## a-SiO2 terminated by OH at an areal density of 4.1 nm⁻², band of the antisymmetric Si-Cl stretch of Cl bonded to Si (mixed with the skeletal bend at Si bonded to three Cl and O; the lower in wavenumber of 2 such; one mode per cell) at the reacting site after the step O-H* + SiCl4 → O-SiCl3* + HCl, 1.5 nm² supercell
r2SCAN+rVV10 results
remark: not checked against measurements; one small patch, and a learned potential made the glass; the product may have lower forms
infrared intensity (per cell, field normal to the surface): 60 km/mol

## Si(100)-(2×1), with one H on each dimer atom, band of the rock of CH3 bonded to C (mixed with the C-C stretch of CH2 bonded to C and Si; C-C stretch of CH3 bonded to C; the higher in wavenumber of 2 such; one mode per cell) at the reacting site after the step Si-H* + Si(nPr)(OMe)3 → Si-Si(nPr)(OMe)2* + MeOH, 1.2 nm² cell
rev-vdW-DF2 results
remark: not checked against measurements; the product may have lower forms
infrared intensity (per cell, field normal to the surface): 1.6 km/mol

## (0001)-oriented α-Al2O3 with a hydroxylated surface (15.3 bridging OH sites/nm²), band of the bend of OH bonded to two Al (the highest in wavenumber of 3 such; one mode per cell) at the reacting site after the step O-H* + Hf(OMe)4 → O-Hf(OMe)3* + MeOH, 1.4 nm² supercell
PBEsol results
remark: not checked against measurements; the product may have lower forms
infrared intensity (per cell, field normal to the surface): 4.3 km/mol

## 2×1-reconstructed (100) face of germanium with each row consisting of identically oriented OH–Ge–Ge–H dimers, band of the O-H stretch of weakly hydrogen-bonded OH bonded to Ge (2 modes per cell) at the reacting site after the step O-H* + SiMe3(NMe2) → O-SiMe3* + HNMe2, 1.3 nm² supercell
PBEsol results
remark: not checked against measurements; the product may have lower forms
infrared intensity (per cell, field normal to the surface): 22 km/mol

## (0001) face of beta-Si3N4 carrying 6.0 NH2 sites and 6.0 NH sites per nm², band of the antisymmetric N-H stretch of hydrogen-bonded NH2 bonded to Si (the lower in wavenumber of 2 such; 3 modes per cell) at the reacting site after the step N-MoF5* + N2H4 → N-MoF4(NHNH2)* + HF (earlier: MoF6 binds at N-H and loses F as HF; one surface proton had also moved), 1.5 nm² supercell
PBEsol results
remark: not checked against measurements; the product may have lower forms; rough, from few k-points
infrared intensity (per cell, summed over both in-plane directions): 430 km/mol

## hydroxylated (-111) surface of monoclinic HfO2 with 2.3 terminal OH/nm² and 2.3 bridging OH/nm², band of the bend of OH bonded to two Hf (the highest in wavenumber of 3 such; one mode per cell) at the reacting site before the step O-HfCl3* + H2O → O-HfCl2(OH)* + HCl (earlier: HfCl4 binds at O-H and loses Cl as HCl), 1.3 nm² supercell
rev-vdW-DF2 results
remark: not checked against measurements
infrared intensity (per cell, field normal to the surface): 64 km/mol

## H-terminated Si0.5Ge0.5(100)-(2×1) (one H per dimer atom), band of the bend of GeH bonded to Ge and two Si (2 modes per cell) at the reacting site after the step Si-H* + MoO2Cl2 → Si-MoO2Cl* + HCl, 1.2 nm² supercell
rev-vdW-DF2 results
remark: not checked against measurements; one random arrangement of the alloy; the product may have lower forms
infrared intensity (per cell, field normal to the surface): 0.5 km/mol